First-principles data

According to r2SCAN, BiCuIn2Se2 (I-4m2) has a mass per unit volume of 6.332 g/cm3, an average nearest-neighbor distance ⟨d_NN⟩ of 2.605 angstrom, a cell length a of 4.401 angstrom, a length of lattice vector c of 17.88 angstrom and an average Bi-site bond length (4 nearest neighbors) of 2.849 angstrom.